Compound  Case  Method  Remark  Binding energy (positive if bound) relative to interstitial F 5.4 Å into the amorphous In3GaZn2O8 (Fermi level at the VBM of amorphous In3GaZn2O8) [eV]  Binding energy (positive if bound) relative to interstitial F 5.4 Å into the amorphous In3GaZn2O8 (Fermi level at mid-gap of amorphous In3GaZn2O8) [eV]
near-interfacial V_O defect with one F atom added, a-HfO$_{2}$ on a-In$_{3}$GaZn$_{2}$O$_{8}$  2.9 Å from interface 1 on the amorphous In$_{3}$GaZn$_{2}$O$_{8}$ side  HSE06  one site in one model; includes a wider rearrangement of the stack; a lower structure may be missing; not checked against measurements  1.92  1.92